Computed values

| crystal | symmetry | theory | result |
|---|---|---|---|
| Cu9In11Se20 | #82 | r²SCAN+rVV10 | average QTAIM atomic volume of Cu 15.6 Å3; average QTAIM atomic volume of In 22.1 Å3; average QTAIM atomic volume of Se 30.8 Å3 |
| Ba2AgAu6Sn | C2/m | r²SCAN | average QTAIM atomic volume of Ba 28.0 Å3; average QTAIM atomic volume of Ag 21.6 Å3; average QTAIM atomic volume of Au 26.6 Å3; average QTAIM atomic volume of Sn 24.1 Å3 |
| TiIBr | #31 | r²SCAN+U+rVV10 | average QTAIM atomic volume of Ti 13.2 Å3; average QTAIM atomic volume of I 44.7 Å3; average QTAIM atomic volume of Br 35.5 Å3 |
| NiMnO(BO3) | #7 | r²SCAN+U | average QTAIM atomic volume of Ni 8.8 Å3; average QTAIM atomic volume of Mn 8.0 Å3; average QTAIM atomic volume of B 1.6 Å3; average QTAIM atomic volume of O 12.1 Å3 |
| Ni5PtAl2 | Pbam | r²SCAN | average QTAIM atomic volume of Ni 12.6 Å3; average QTAIM atomic volume of Pt 20.3 Å3; average QTAIM atomic volume of Al 5.1 Å3 |
| CmTiO3 | #62 | r²SCAN+U | average Bader volume of Cm 16.4 Å3; average QTAIM atomic volume of Ti 7.8 Å3; average QTAIM atomic volume of O 12.2 Å3 |
| K2PdAs2 | #63 | r²SCAN+rVV10 | average QTAIM atomic volume of K 22.5 Å3; average QTAIM atomic volume of Pd 22.3 Å3; average QTAIM atomic volume of As 34.9 Å3 |
| Ta3VSe6 | #182 | r²SCAN | average QTAIM atomic volume of Ta 14.6 Å3; average QTAIM atomic volume of V 11.0 Å3; average QTAIM atomic volume of Se 24.5 Å3 |
| CaMg2Ni | #63 | r²SCAN | average QTAIM atomic volume of Ca 16.0 Å3; average QTAIM atomic volume of Mg 14.1 Å3; average QTAIM atomic volume of Ni 43.2 Å3 |
| ScMgPd4Ga2 | #123 | r²SCAN | average QTAIM atomic volume of Sc 9.8 Å3; average QTAIM atomic volume of Mg 5.3 Å3; average QTAIM atomic volume of Pd 19.9 Å3; average QTAIM atomic volume of Ga 14.2 Å3 |
| NiSnGe | F-43m | r²SCAN | average QTAIM atomic volume of Ni 14.0 Å3; average QTAIM atomic volume of Sn 20.2 Å3; average QTAIM atomic volume of Ge 19.0 Å3 |
| Cu2ZrTeSeS | #12 | r²SCAN | average QTAIM atomic volume of Cu 14.3 Å3; average QTAIM atomic volume of Zr 13.7 Å3; average QTAIM atomic volume of Te 32.2 Å3; average QTAIM atomic volume of Se 28.6 Å3; average QTAIM atomic volume of S 24.2 Å3 |
| Y3CrAl3Sn2 | #189 | r²SCAN | average QTAIM atomic volume of Y 16.9 Å3; average QTAIM atomic volume of Cr 21.0 Å3; average QTAIM atomic volume of Al 19.0 Å3; average QTAIM atomic volume of Sn 35.8 Å3 |
| Pd8Zn2In | #12 | r²SCAN | average QTAIM atomic volume of Pd 16.0 Å3; average QTAIM atomic volume of Zn 11.2 Å3; average QTAIM atomic volume of In 14.5 Å3 |
| AgCuIn10S16 | #115 | r²SCAN | average QTAIM atomic volume of Ag 22.7 Å3; average QTAIM atomic volume of Cu 15.2 Å3; average QTAIM atomic volume of In 16.0 Å3; average QTAIM atomic volume of S 27.0 Å3 |
| rubidium sesquioxide | #43 | r²SCAN | average QTAIM atomic volume of Rb 25.8 Å3; average QTAIM atomic volume of O 16.1 Å3 |
| Sc2CoGe3 | #8 | r²SCAN | average QTAIM atomic volume of Sc 11.5 Å3; average QTAIM atomic volume of Co 15.6 Å3; average QTAIM atomic volume of Ge 20.5 Å3 |
| Na3RhH4 | #63 | r²SCAN | average QTAIM atomic volume of Na 10.0 Å3; average QTAIM atomic volume of Rh 28.4 Å3; average QTAIM atomic volume of H 12.0 Å3 |
| Mg2AgGa | #123 | r²SCAN | average QTAIM atomic volume of Mg 6.3 Å3; average QTAIM atomic volume of Ag 30.2 Å3; average QTAIM atomic volume of Ga 30.1 Å3 |
| EuZn2Ge2 | #129 | r²SCAN | average QTAIM atomic volume of Eu 20.2 Å3; average QTAIM atomic volume of Zn 15.8 Å3; average QTAIM atomic volume of Ge 22.9 Å3 |
| Cs2LiVCl6 | #164 | r²SCAN+U+rVV10 | average QTAIM atomic volume of Cs 36.0 Å3; average QTAIM atomic volume of Li 3.4 Å3; average QTAIM atomic volume of V 9.2 Å3; average QTAIM atomic volume of Cl 29.9 Å3 |
| Pd5Zn | C2/m | r²SCAN | average QTAIM atomic volume of Pd 15.3 Å3; average QTAIM atomic volume of Zn 11.1 Å3 |
| NiHf8Te6 | Pmmn | r²SCAN | average QTAIM atomic volume of Ni 21.0 Å3; average QTAIM atomic volume of Hf 17.3 Å3; average QTAIM atomic volume of Te 35.6 Å3 |
| YHf2Cu6 | #191 | r²SCAN | average QTAIM atomic volume of Y 14.4 Å3; average QTAIM atomic volume of Hf 14.7 Å3; average QTAIM atomic volume of Cu 16.3 Å3 |
| Ti5Cu | P-62m | r²SCAN | average QTAIM atomic volume of Ti 15.6 Å3; average QTAIM atomic volume of Cu 19.6 Å3 |
| C11H19N3O6 | #2 | r²SCAN+rVV10 | average QTAIM atomic volume of C 8.5 Å3; average QTAIM atomic volume of H 4.4 Å3; average QTAIM atomic volume of O 17.8 Å3; average QTAIM atomic volume of N 12.1 Å3 |
| Tl3Cu4USe6 | #14 | r²SCAN | average QTAIM atomic volume of Tl 30.9 Å3; average QTAIM atomic volume of Cu 13.3 Å3; average QTAIM atomic volume of U 19.8 Å3; average QTAIM atomic volume of Se 28.6 Å3 |
| YSe2 | P4/nmm | r²SCAN | average QTAIM atomic volume of Y 14.8 Å3; average QTAIM atomic volume of Se 27.0 Å3 |
| Ca3MgIr3 | #63 | r²SCAN | average QTAIM atomic volume of Ca 14.4 Å3; average QTAIM atomic volume of Mg 7.8 Å3; average QTAIM atomic volume of Ir 34.8 Å3 |
| Zr2Ti3Ir | P63/mmc | r²SCAN | average QTAIM atomic volume of Zr 18.5 Å3; average QTAIM atomic volume of Ti 14.6 Å3; average QTAIM atomic volume of Ir 29.2 Å3 |
| HfRh3Ga2 | P-3m1 | r²SCAN | average QTAIM atomic volume of Hf 12.0 Å3; average QTAIM atomic volume of Rh 17.5 Å3; average QTAIM atomic volume of Ga 12.0 Å3 |
| Hf4NiZn | #124 | r²SCAN | average QTAIM atomic volume of Hf 18.6 Å3; average QTAIM atomic volume of Ni 17.8 Å3; average QTAIM atomic volume of Zn 19.2 Å3 |